Simulation summary

At the r²SCAN level, a beryllium substitutional on aluminum (Be_Al) in B3 AlSb (charge -1) shows an on-site force constant of Be (in any direction) of 5.7 eV/Å².

At the PBEsol level, a beryllium substitutional on zinc (Be_Zn) in zinc indium gallium oxide (ZnInGaO4) (R3m, rhombohedral) (ordered model, neutral) shows an on-site force constant of Be (softest direction) of 9.2 eV/Å², an on-site force constant of Be (intermediate direction) of 9.2 eV/Å² and an on-site force constant of Be (stiffest direction) of 10.2 eV/Å².